Task: estimate the rVV10 result for AsSeCl [P3m1].
Answer: minimum optical phonon frequency ω$_{min}$ at the Γ point (imaginary modes negative) 97.77 cm-1

Task: estimate the DFT-HSE06 result for half-Heusler MgPtSb [F-43m] ((110) plane strained biaxially by +1%, remaining dimensions unchanged).
Answer: minimum optical phonon frequency ω$_{min}$ at the Γ point (imaginary modes negative) 129.3 cm-1